formula & symmetry & system & method & remark & result \\
\hline
trigonal Al3Ni2 & P-3m1 & Si dissolved, rich limits from the elemental reference phases or the onset of spontaneous vacancy formation, neglecting secondary compound phases & DFT-r2SCAN & this method missed its lab check; this route is in doubt & equilibrium activation energy Q for diffusion via Ni vacancies in the Ni-rich limit, measured from its lowest-energy site 7.60 eV; Q (V_Ni mechanism, equilibrium, Al-rich, from the most stable site) 3.34 eV \\
bixbyite In2O3 & Ia-3 & N atom occupying an O lattice site neighboring a vacancy on the In sublattice (N_{O}–V_{In}), In site in a shell of 6 O, mean radius 2.19 Å, charge states +2 and +1 with net moments of 0 μB and 1 μB respectively & DFT-HSE06 & it has rearranged away from the named sites; one charge is never the lowest (negative U); from an extrapolated curve; such values missed their lab check & Franck–Condon relaxation energy in charge state +1 after a vertical transition from charge state +2 1.48 eV; Huang-Rhys parameter for charge state +1, from the relaxed geometry of charge state +2 37 \\
dissociation of adsorbed SiH3Cl into adsorbed SiH3 and adsorbed Cl on the Si-terminated (10-12) surface of TaSi2 precovered with 9.2 Cl per nm² & - & periodic surface cell of 1.53 square nanometres & harmonic transition-state theory on rev-vdW-DF2 & this method missed its lab check on clean surfaces' barriers; the layer has a lower arrangement that the search missed; the barrier may be too high, as the path starts above the reactants' lowest state; the surface itself rearranges; counts from the reactant's rearranged layer; the top may be too high, as its layer is in a higher form than the reactant's; may include a further rebuilding of the surface; the layer is metastable & log₁₀ of the reaction probability per gas-surface collision at 300 °C, without blocking by the layer -27.5 \\
Si(111) with each topmost Si atom capped by a single CH3 group & - & band of the umbrella of CH3 bonded to Si (9 modes per cell), slab model with a cell area of 1.2 nm² & r2SCAN+rVV10 & not checked against measurements & IR intensity per cell with the field normal to the surface 48 km/mol \\